Computed values

Crystal	Space group	Method	Bandwidth of hyperbolic dispersion [eV]	Mean imaginary part of the interband dielectric function from 800 to 2500 nm
Sr₂In₇Si	P4̄m2, No. 115	r2SCAN	0.00	30
NaTl	P63/mmc	r2SCAN	0.00	43
PdTe₂Se₄	Cmmm, No. 65	r²SCAN+rVV10	0.00	75
Sc₃AuGa₂	P4/mmm, No. 123	r2SCAN	0.00	37
ScNi2Al5	Immm	r2SCAN	0.00	31
Zn3Ga	I4/mmm	r2SCAN	0.00	35
MgNiSn2	Cmcm	r2SCAN	0.00	47
Mg2In6Sn	C2/m	r2SCAN	0.00	91
Sr2PtAu3Al4	P-4m2	r2SCAN	0.00	44
Ca₂CuAu₃Zn₄	P4̄m2, No. 115	r2SCAN	0.00	47
CaRuGa5	P4/mmm	r2SCAN	0.00	34
PtAu₃In₂	C2/m, No. 12	r2SCAN	0.00	59
Y₅Au₂Sb	I4/mcm, No. 140	r2SCAN	0.00	34
Hf₆NiIr₅	Immm, No. 71	r2SCAN	0.00	44
Sr₂Pt₄Ge₃P	P4̄m2, No. 115	r2SCAN	0.00	32
Nb₂NiAu	P4/mmm, No. 123	r2SCAN	0.00	42
La₂ZnAl₇	P4mm, No. 99	r2SCAN	0.00	41
TbFe2Ge2	I4/mmm	r2SCAN	0.00	26
Ca₂Cu₅Ga₄	Fmmm, No. 69	r2SCAN	0.00	49
Sr₂Pd₅Ga₅	Pmmm, No. 47	r2SCAN	0.00	40
NbRh	Pmma	r2SCAN	0.00	43
PdRhTe	P2₁/m, No. 11	r2SCAN	0.00	27
LaMg₆Zn₂	P4/mmm, No. 123	r2SCAN	0.00	44
Sr8In2Al	Immm	r2SCAN	0.00	27